ordered W₀.₅Mo₀.₅S₁.₅Te₀.₅ [P3m1, no. 156], phosphorus on the sulfur site (P_S) (site 1 of 3), on 1 of 12 sublattice sites; r²SCAN+D3(BJ); substitution energy 1.60 eV
BaMg2Bi2 [P-3m1], Te substituting for Bi, 1 in 12; r2SCAN meta-GGA; substitution energy -0.35 eV
niobium(III) nitride [P-3m1, no. 164], chlorine on the nitrogen site (Cl_N), on 1 of 18 sublattice sites; GGA-PBEsol; substitution energy 3.23 eV
Cd₂AsBr [P3m1, no. 156], gallium on the cadmium site (Ga_Cd) (4-fold site), on 1 of 18 sublattice sites; GGA-PBE (remark: doubtful: it includes the strain energy of another functional's geometry); substitution energy 0.14 eV
ZrW2 [Fd-3m], V substituting for W, 1 in 16; PET-OMAD-S (machine-learned potential); substitution energy 0.13 eV
Mg2ZnO3 [P-3m1], Cd substituting for Zn, 1 in 6; r2SCAN meta-GGA; substitution energy 1.12 eV
ordered Cd₀.₇₅Zn₀.₂₅S [P-43m, no. 215], copper on the cadmium site (Cu_Cd), on 1 of 12 sublattice sites; DFT-LDA; substitution energy 1.33 eV
ordered Sn₀.₂₅Ge₀.₅Si₀.₂₅O₂ [C2/m, no. 12], aluminum on the tin site (Al_Sn), on 1 of 4 sublattice sites; r2SCAN meta-GGA (remark: doubtful); substitution energy -2.50 eV
ZrPdSn [F-43m], P substituting for Sn, 1 in 8; r2SCAN meta-GGA; substitution energy 0.58 eV
Mg2SnSiO6 [R3], Al substituting for Si, 1 in 4; GGA-PBEsol (remark: doubtful: it includes the strain energy of another functional's geometry); substitution energy 1.84 eV
Ni₂₃B₆ [Fm-3m, no. 225], platinum on the nickel site (Pt_Ni) (next to 4 Ni), on 1 of 23 sublattice sites; GGA-PBE; substitution energy -0.31 eV
HfTa3C4 [Pm-3m], B substituting for C (next to 2 Hf and 4 Ta), 1 in 16; GGA-PBEsol (remark: doubtful: it includes the strain energy of another functional's geometry); substitution energy 0.31 eV